Sr2Zn3InAl4 in C222, Ni substituting for Zn (4-fold site), 1 in 9 by r2SCAN+rVV10 (remark: doubtful: it includes the strain energy of another functional's geometry) -> substitution energy 0.08 eV
YBiSe(100) in P4/nmm, 8.4 Å thick layer by HSE06 hybrid DFT (remark: doubtful: it includes the strain energy of another functional's geometry) -> surface energy 0.38 J/m²
CaPd4Ge2 in P42/mnm, Au substituting for Pd, 1 in 16 by PET-OMat-S (machine-learned potential) -> substitution energy 0.51 eV
HfCuAl₂ in P4/mmm, neutral Cu_Hf center, 32-atom host supercell, chemical potentials taken from the elemental phases by DFT (PBEsol) -> defect formation energy 1.98 eV
Mo₆TlS₈ in R3̄, Cl_S center (3-fold site), 1/16 substitution by DFT (PBEsol) -> density of states within about 0.4 eV of the Fermi level 0.573 states/eV per atom
RbAgO₂ in Cmcm, P_O center, 1/16 substitution by DFT (PBEsol) -> net spin moment of the cell 1 μB, largest spin moment on one atom 0.404 μB
MgSiO₃ post-perovskite in Cmcm, Ni_Si center, 1/6 substitution by DFT (PBEsol) (remark: doubtful: two programs disagree under PBEsol) -> substitution energy 5.89 eV
Mg4HgSeTe4 in Imm2 by MACE-MPA-0+D3(BJ) (machine-learned potential) -> elastic Debye temperature 174.7 K
MnGeCl₄ in C2/m, atomically thin sheet, 1 layer thick by r2SCAN+rVV10 -> ionization potential 6.94 eV
CsOsF6 in R-3m by AM05 -> theoretical band gap 1.18 eV
MgCdZn₂O₄ in P4̄2m, neutral Va_Zn center, 32-atom host supercell, chemical potentials taken from the elemental phases by DFT-LDA (remark: doubtful: it includes the strain energy of another functional's geometry) -> defect formation energy 6.03 eV
InGa2As2Sb in Cm by HSE06 hybrid DFT -> shortest distance between two atoms 2.464 Å
LiLa₂FeO₆ in R3̄, Cu_Fe center, 1/4 substitution by HSE06 hybrid DFT (remark: not the ground state) -> theoretical widest gap near the Fermi level 1.729 eV, theoretical gap between filled and empty levels 1.729 eV, net spin moment of the cell 9 μB, largest spin moment on one atom 2.787 μB
Sc₄GeAs₂Se in P2/m by optB88-vdW -> density of states within about 0.4 eV of the Fermi level 0.233 states/eV per atom
Ga₂SeTe₂ in Cc, Cl_Se center, 1/6 substitution by DFT (PBEsol) -> substitution energy -0.02 eV
ordered Sn₀.₅Ge₀.₅ in P2₁ by DFT-LDA (remark: doubtful: it includes the strain energy of another functional's geometry) -> energy of formation 0.14 eV per atom